Calculated properties

Task: estimate the DFT-r2SCAN result for Y2BeO4 in Pnma.
Answer: mean force-constant self-term for Y 243 N/m, mean force-constant self-term for Be 309 N/m and mean force-constant self-term for O 208 N/m

Q: What does DFT-r2SCAN give for monoclinic V2Mg2CuO8 in No. 14?
A: The mean force-constant self-term for Cu is 205 N/m, the mean force-constant self-term for Mg is 148 N/m, the mean force-constant self-term for V is 753 N/m and the mean force-constant self-term for O is 245 N/m.

Q: What does r2SCAN+rVV10 give for monoclinic AlCdCuTe3 in No. 8?
A: The mean force-constant self-term for Cu is 66 N/m, the mean force-constant self-term for Cd is 80 N/m, the mean force-constant self-term for Al is 130 N/m and the mean force-constant self-term for Te is 124 N/m.

Task: estimate the DFT-r2SCAN result for tetragonal CaF2 in No. 136.
Answer: mean force-constant self-term for Ca 161 N/m and mean force-constant self-term for F 85 N/m

Task: estimate the DFT-r2SCAN result for Ruddlesden-Popper Ba2ZrO4 in I4/mmm.
Answer: mean force-constant self-term for Ba 98 N/m, mean force-constant self-term for Zr 347 N/m and mean force-constant self-term for O 133 N/m

Task: estimate the DFT-r2SCAN result for RuSbO4 in P21/c.
Answer: mean force-constant self-term for Ru 476 N/m, mean force-constant self-term for Sb 497 N/m and mean force-constant self-term for O 244 N/m

Task: estimate the DFT-r2SCAN result for rhombohedral TiZr3N4 in No. 166.
Answer: mean force-constant self-term for Zr 229 N/m, mean force-constant self-term for Ti 134 N/m and mean force-constant self-term for N 195 N/m

Q: What does r2SCAN+U give for trigonal MnAg2F6 in No. 147?
A: The mean force-constant self-term for Ag is 53 N/m, the mean force-constant self-term for Mn is 594 N/m and the mean force-constant self-term for F is 124 N/m.

Task: estimate the DFT-r2SCAN result for cubic Ni3Zr3Sb4 in No. 220.
Answer: mean force-constant self-term for Zr 110 N/m, mean force-constant self-term for Ni 148 N/m and mean force-constant self-term for Sb 164 N/m

Task: estimate the DFT-r2SCAN result for tetragonal Ga2ZnGeN4 in No. 121.
Answer: mean force-constant self-term for Zn 171 N/m, mean force-constant self-term for Ga 297 N/m, mean force-constant self-term for Ge 450 N/m and mean force-constant self-term for N 313 N/m

Q: What does DFT-r2SCAN give for orthorhombic OsLa3O7 in No. 63?
A: The mean force-constant self-term for La is 188 N/m, the mean force-constant self-term for Os is 562 N/m and the mean force-constant self-term for O is 160 N/m.

Task: estimate the DFT-r2SCAN result for MnCrVSe4 in Cm.
Answer: mean force-constant self-term for Mn 89 N/m, mean force-constant self-term for Cr 123 N/m, mean force-constant self-term for V 113 N/m and mean force-constant self-term for Se 107 N/m

Q: What does r2SCAN+rVV10 give for monoclinic Cr3Te4 in No. 12?
A: The mean force-constant self-term for Cr is 104 N/m and the mean force-constant self-term for Te is 100 N/m.

Task: estimate the DFT-r2SCAN result for monoclinic MoTbO4Cl in No. 12.
Answer: mean force-constant self-term for Tb 188 N/m, mean force-constant self-term for Mo 973 N/m, mean force-constant self-term for O 262 N/m and mean force-constant self-term for Cl 68 N/m

Task: estimate the DFT-r2SCAN result for triclinic RhSO4F in No. 2.
Answer: mean force-constant self-term for Rh 514 N/m, mean force-constant self-term for S 1135 N/m, mean force-constant self-term for O 376 N/m and mean force-constant self-term for F 176 N/m

Task: estimate the r2SCAN+rVV10 result for rhombohedral ReBr3 in No. 166.
Answer: mean force-constant self-term for Re 418 N/m and mean force-constant self-term for Br 105 N/m

Task: estimate the DFT-r2SCAN result for monoclinic CdPb2TeO6 in No. 15.
Answer: mean force-constant self-term for Pb 96 N/m, mean force-constant self-term for Cd 125 N/m, mean force-constant self-term for Te 656 N/m and mean force-constant self-term for O 171 N/m

Task: estimate the DFT-r2SCAN result for tetragonal BeCN2 in No. 119.
Answer: mean force-constant self-term for Be 203 N/m, mean force-constant self-term for C 948 N/m and mean force-constant self-term for N 581 N/m

Q: What does r2SCAN+rVV10 give for trigonal CeLi2Br6 in No. 162?
A: The mean force-constant self-term for Li is 19 N/m, the mean force-constant self-term for Ce is 194 N/m and the mean force-constant self-term for Br is 56 N/m.

Q: What does r2SCAN+rVV10 give for cubic BiAuBa2 in No. 225?
A: The mean force-constant self-term for Ba is 47 N/m, the mean force-constant self-term for Au is 12 N/m and the mean force-constant self-term for Bi is 63 N/m.

Q: What does r2SCAN+rVV10 give for orthorhombic NH3BH3 in No. 36?
A: The mean force-constant self-term for N is 933 N/m, the mean force-constant self-term for H is 209 N/m and the mean force-constant self-term for B is 513 N/m.

Q: What does DFT-r2SCAN give for rhombohedral LiTi2P3O12 in No. 167?
A: The mean force-constant self-term for Li is 21 N/m, the mean force-constant self-term for Ti is 398 N/m, the mean force-constant self-term for P is 981 N/m and the mean force-constant self-term for O is 351 N/m.

Task: estimate the DFT-r2SCAN result for monoclinic InCuBaF7 in No. 15.
Answer: mean force-constant self-term for Ba 92 N/m, mean force-constant self-term for Cu 254 N/m, mean force-constant self-term for In 346 N/m and mean force-constant self-term for F 109 N/m

Q: What does r2SCAN+rVV10 give for Ba2SrBi2 in P-3m1?
A: The mean force-constant self-term for Ba is 56 N/m, the mean force-constant self-term for Sr is 33 N/m and the mean force-constant self-term for Bi is 59 N/m.

Q: What does r2SCAN+U+rVV10 give for CsW3Br3Cl4 in P-31c?
A: The mean force-constant self-term for Cs is 20 N/m, the mean force-constant self-term for W is 447 N/m, the mean force-constant self-term for Br is 65 N/m and the mean force-constant self-term for Cl is 105 N/m.

Q: What does DFT-r2SCAN give for orthorhombic AlHoO3?
A: The mean force-constant self-term for Ho is 257 N/m, the mean force-constant self-term for Al is 327 N/m and the mean force-constant self-term for O is 237 N/m.

Task: estimate the r2SCAN+U result for MgFeCrO4 in P4122.
Answer: mean force-constant self-term for Mg 194 N/m, mean force-constant self-term for Fe 244 N/m, mean force-constant self-term for Cr 368 N/m and mean force-constant self-term for O 219 N/m

Q: What does r2SCAN+rVV10 give for cubic Sr8N4S in No. 216?
A: The mean force-constant self-term for Sr is 93 N/m, the mean force-constant self-term for N is 79 N/m and the mean force-constant self-term for S is 89 N/m.

Task: estimate the DFT-r2SCAN result for Y3Al2 in P42/mnm.
Answer: mean force-constant self-term for Y 78 N/m and mean force-constant self-term for Al 77 N/m

Task: estimate the r2SCAN+rVV10 result for rhombohedral GeP2S6 in No. 146.
Answer: mean force-constant self-term for Ge 132 N/m, mean force-constant self-term for P 362 N/m and mean force-constant self-term for S 152 N/m

Q: What does r2SCAN+rVV10 give for InSeS in P21/c?
A: The mean force-constant self-term for In is 128 N/m, the mean force-constant self-term for Se is 122 N/m and the mean force-constant self-term for S is 114 N/m.

Q: What does r2SCAN+rVV10 give for Ba2Zn2Sb2O in P63/mmc?
A: The mean force-constant self-term for Ba is 80 N/m, the mean force-constant self-term for Zn is 88 N/m, the mean force-constant self-term for Sb is 99 N/m and the mean force-constant self-term for O is 107 N/m.